## rhombohedral GaAlPSb (R3m, no. 160), (11-20) facet, 8.3 Å thick film
r²SCAN results
remark: doubtful: it includes the strain energy of another functional's geometry
γ_surf: 0.6 J m-2

## trigonal Te, (0001) facet, 6.0 Å thick film
PBE+D3(BJ) results
remark: doubtful: it includes the strain energy of another functional's geometry
γ_surf: 0.5 J m-2

## orthorhombic CSi2 (Imma, no. 74), (1 1 0) facet, 6.4 Å thick film
non-SCC DFTB (tight binding) results
γ_surf: 0.8 J m-2

## hexagonal HfTaN2 (P-6m2, no. 187), (11-20) facet, 7.6 Å thick film
PBE results
γ_surf: 2.3 J m-2

## rock-salt MnO (Fm-3m), (110) surface, 7.9 Å film
PBE results
remark: not the ground state
γ_surf: 1.1 J m-2

## monoclinic Ni3Sn2Sb2 (C2/m, no. 12), (0 0 1) facet, 5.1 Å thick film
PET-OMat-S (machine-learned potential) results
γ_surf: 0.6 J m-2

## trigonal Sc2YN3 (P-3m1, no. 164), (10-10) facet, 8.5 Å thick film
SevenNet-0 (machine-learned potential) results
γ_surf: 2.4 J m-2

## LaBiOSe2 (P4/nmm), (101) surface, 7.9 Å film
PBEsol results
γ_surf: 0.6 J m-2

## rhombohedral LaAlO3 (R-3c, no. 167), (11-20) facet, 10.7 Å thick film
PBEsol results
γ_surf: 1.4 J m-2

## dhcp Co, (0001) facet, 10.1 Å thick film
PBE results
γ_surf: 2.1 J m-2
observed: Co (phase not stated): mean surface energy = 2.282 J/m² (high temperature, printed temperature unit doubtful)

## orthorhombic MnFeNi2 (Pmmm, no. 47), (1 1 0) facet, 4.0 Å thick film
MACE-MPA-0 (machine-learned potential) results
remark: not the ground state
γ_surf: 1.7 J m-2

## orthorhombic TiSnS4 (Imma, no. 74), (1 1 0) facet, 5.0 Å thick film
PBE results
remark: doubtful: it includes the strain energy of another functional's geometry
γ_surf: 0.3 J m-2

## trigonal W2Mo (P-3m1, no. 164), (10-10) facet, 15.4 Å thick film
LDA results
γ_surf: 3.7 J m-2

## hexagonal close-packed Li, (0001) facet, 7.6 Å thick film
MEAM (force field) results
γ_surf: 0.4 J m-2

## cubic NiCu2Al (F-43m, no. 216), (1 1 0) facet, 4.0 Å thick film
r²SCAN results
γ_surf: 1.7 J m-2

## wolframite-type ScTaO4, (0 0 1) facet, 10.3 Å thick film
MACE-MPA-0 (machine-learned potential) results
γ_surf: 1.2 J m-2